{"compound": "Ta2TiMo3", "space_group": "P4/mmm", "method": "r²SCAN", "resistivity times mean free path, ρλ (along c) [10⁻¹⁶ Ω m²]": 6.452}
{"compound": "rhombohedral Hf2GaGe3", "space_group": "R-3m, No. 166", "method": "GGA-PBEsol", "resistivity times mean free path, ρλ (along c) [10⁻¹⁶ Ω m²]": 14.84}